Calculated properties

a mean-field microkinetic model on rev-vdW-DF2 (worse than guessing on published processes) run on thermal ABC-type ALD of NiSi (A = Ni(CH2CHCH2)2, B = SiHCl3, C = H2) on Ni/Si-terminated NiSi(111), doses: 10 Pa for 2 s then 100 Pa for 10 s then 100 Pa for 10 s, with 5 s purges (remark: this model missed its lab check; growth from the precursor alone may be false; the model has no sink for the precursor's carbon, so any that stays limits growth; unlimited, CVD-like growth from an endless supply of gas, off the film's composition, with solid C favoured; the precursor alone deposits more if its residues can form a compound) finished: net growth per cycle of nickel at a deposition temperature of 400 °C = 4.5 atoms/nm², net growth per cycle of silicon at a deposition temperature of 400 °C = 0.00 atoms/nm²
a mean-field microkinetic model on rev-vdW-DF2 (worse than guessing on published processes) run on thermal ALD of Ni2Si on Ni-terminated δ-Ni2Si(100) (axes b < a < c) from Ni(PF3)4, then SiCl4, then H2, doses: 10 Pa for 2 s then 100 Pa for 10 s then 100 Pa for 10 s, with 5 s purges (remark: this model missed its lab check; growth from the precursor alone may be false; unlimited, CVD-like growth from an endless supply of gas; not yet steady) finished: net growth per cycle of nickel at a deposition temperature of 100 °C = 0.37 atoms/nm², net growth per cycle of silicon at a deposition temperature of 100 °C = 0.18 atoms/nm²